DFT results

compound & space group & system & method & remark & result \\
\hline
ZrMgN$_2$ & I4$_1$/amd, no. 141 & - & PET-MAD-S 1.6 (machine-learned potential) & - & volume 11 Å³ per atom \\
SnN & P$\bar{6}$2m, no. 189 & - & r2SCAN-L & - & density of states within about 0.2 eV of the Fermi level 0.144 states/eV per atom \\
Ga$_2$Cu$_2$Ge & P$\bar{3}$m1, no. 164 & - & HSE & - & density of states within about 0.2 eV of the Fermi level 0.280 states/eV per atom \\
RbF$_2$ & I4/mmm, no. 139 & uniaxial strain ∥ [100]: +3% & GGA-PBEsol & - & density of states within about 0.2 eV of the Fermi level 1.232 states/eV per atom; mean Fermi velocity 1.543 10⁵ m/s; energy relative to the unstrained cell 1.266 meV/atom; uniaxial stress, positive in tension 0.811 GPa \\
Hg$_4$SSe$_2$Te & R3m, no. 160 & - & rev-vdW-DF2 & - & formation energy -0.1 eV per atom \\
VGaO$_4$ & C2/m, no. 12 & - & HSE12 & - & volume 11 Å³ per atom \\
Al$_2$Cu$_2$S$_3$O & Pm, no. 6 & - & GGA-PBEsol & - & formation energy -1.0 eV per atom \\
SnTi$_6$Sb$_2$ & P$\bar{6}$2m, no. 189 & - & SevenNet-l3i5 (machine-learned potential) & doubtful: it relaxed to a cell whose proportions differ from the given one's by over 8% & elastic constant C44 48.82 GPa; Poisson's ratio (Hill average) 0.424; longitudinal speed of sound in a polycrystal 4.720 km/s; transverse speed of sound in a polycrystal 1.713 km/s; elastic Debye temperature 217.8 K \\
Sn$_2$AlYMg & P3m1, no. 156 & same cell size and shape as MgYAlGe$_2$ & GGA-PBEsol & without LO-TO splitting & highest zone-center phonon frequency 323 cm⁻¹ \\
In$_2$ZnCu$_2$Se$_4$S & Cm, no. 8 & - & GGA-PBEsol & - & transverse speed of sound in a polycrystal 2.096 km/s; elastic Debye temperature 246.1 K \\
ZrSnPtS6 & Cm & - & HSE06+D3(BJ) & - & mean electron effective mass 0.85 electron masses \\
BeLiP & F$\bar{4}$3m, no. 216 & - & GGA-PBEsol & - & computed band gap 1.0 eV \\